DFT results

Compound & Space group & Case & Theory & Remark & Result \\
\hline
wurtzite GaN co-doped with Ca (8.33% of cation sites) and Ti (8.33% of cation sites) & - & (0001)-oriented film at +2% epitaxial strain, biaxial, one Ga$_{40}$Ca$_4$Ti$_4$N$_{48}$ special quasirandom structure, uniform switching through the hexagonal layered (h-BN-type) phase & HSE06 on r2SCAN+rVV10 geometries & not checked against measurements & barrier height for polarization switching 371.5 meV per formula unit \\
the aqueous cleavage of the Hf-O bond of Hf(OH)3-OHf(OH)3 (a cluster model of HfO2) by acid hydrolysis with H3O⁺ & - & 6 further explicit waters, etchant at 1 mol/L, hydrolysis & r2SCAN-D4/SMD//B3LYP-D4 & this method missed its lab check; the change with temperature is unreliable; the metal has fewer neighbors than in many solids, so may react far more easily than its film; the metal may hold too few waters; ωB97M-V's barriers on metals are below measured ones; forms with a further bridge, which can be much lower, were left out & log10 of the per-bond transition state theory rate in s⁻¹ at 80 °C in 1 M etchant 4.2; log10 of the per-bond transition state theory rate in s⁻¹ at 160 °C in 1 M etchant 5.8 \\
hydroxylated monoclinic ZrO2(-111), with 4.5 bridging OH per nm² & - & adsorbed product of the step O-H* + SiH(NMe2)3 → O-SiH(NMe2)2* + HNMe2, coverage 0.75 per nm² & r2SCAN on r2SCAN+rVV10 geometries & the product may have lower forms & vacuum level with the adsorbate relative to that of the adsorbate-free surface -0.53 eV \\
RuAl & Pm-3m & Nb migration by the vacancy mechanism, on Al's site, paired with a vacancy of Al, rich limits set by the pure elements or spontaneous vacancies, ignoring other compounds & RPBE on r2SCAN geometries & the same calculation in r2SCAN missed its lab check; the vacancy wasn't relaxed in its final electronic state; diffusion in real samples may be far faster & activation energy for diffusion including vacancy formation in the ruthenium-rich limit 5.71 eV; activation energy for diffusion including vacancy formation in the aluminum-rich limit 6.98 eV \\